{"compound": "InGa4AlSb6", "space_group": "P3m1, #156", "system": "uniaxially strained by -3% along [11-20]", "method": "HSE", "atomic volume [Å³ per atom]": 29.5}
{"compound": "CsLuO2", "space_group": "P63/mmc", "method": "HSE", "atomic volume [Å³ per atom]": 17.7}
{"compound": "MgNi2AuN", "space_group": "P4/mmm, #123", "method": "r²SCAN", "atomic volume [Å³ per atom]": 12.0}
{"compound": "PbBi2SnO6", "space_group": "R3, #146", "method": "MACE-MPA-0 (machine-learned potential)", "atomic volume [Å³ per atom]": 16.4}
{"compound": "CdInGaSe2Te2", "space_group": "C2, #5", "method": "LDA", "atomic volume [Å³ per atom]": 28.9}
{"compound": "B4AsP3", "space_group": "P-43m, #215", "method": "GFN1-xTB (tight binding)", "atomic volume [Å³ per atom]": 12.3}
{"compound": "MgZnSSe", "space_group": "R3m, #160", "system": "biaxial ε∥ = -2.4%, (10-10) plane", "method": "r²SCAN", "atomic volume [Å³ per atom]": 22.1}
{"compound": "Ca2Ti2SnSiO10", "space_group": "C2, #5", "system": "biaxial ε∥ = +1.5%, (010) plane", "method": "rigid-ion Morse (force field)", "atomic volume [Å³ per atom]": 12.9}
{"compound": "Ag3ScIn2Se6", "space_group": "C2/m, #12", "method": "GGA-PBEsol", "atomic volume [Å³ per atom]": 26.8}
{"compound": "NbTa2MoB4", "space_group": "Amm2, #38", "method": "r²SCAN", "atomic volume [Å³ per atom]": 11.0}
{"compound": "ScInS2", "space_group": "R-3m", "method": "GGA-PBEsol", "atomic volume [Å³ per atom]": 21.6}
{"compound": "ordered AlTe0.5Se0.5", "space_group": "P-6m2, #187", "method": "HSE06+D3", "atomic volume [Å³ per atom]": 28.4}